* Na2NiVF7 [Imma]: HSE06 largest atomic moment 1.75 μB, magnetisation 0.00 T, lead of parallel spins over the best other order -10 meV per magnetic atom
* Al$_3$Ta$_2$Hf$_2$ [P6/mmm]: r²SCAN spin polarisation of the current, negative for the minority spin 0.00 %, lowest plasma frequency of any direction 2.70 eV, highest plasma frequency of any direction 3.54 eV, resistivity times mean free path 18.7 10⁻¹⁶ Ω m², resistivity times mean free path, along the best axis 16.0 10⁻¹⁶ Ω m², resistivity times mean free path, along the worst axis 28.0 10⁻¹⁶ Ω m²
* AsPO$_5$ (010) surface [P2$_1$2$_1$2$_1$]: r²SCAN surface energy 0.8 J/m²
* Pt5Ga3 [Cmmm]: r²SCAN density 16.53 g/cm³, energy above competing phases 23 meV/atom, cohesive energy 5.20 eV/atom, states at Fermi level 0.31 per eV per atom
* SrGa2 [P6/mmm], (10-11) surface: r²SCAN surface energy 0.8 J/m²
* CeAg2Si2 [I4/mmm]: r²SCAN (remark: the magnetic order is undecided) net magnetic moment 0.0 μB per atom
* NbTeSe [P2$_1$/m]: r²SCAN+D4 bulk modulus 32 GPa
* SrNi4As2 [R-3m]: r²SCAN+rVV10 calculated band gap 0.0 eV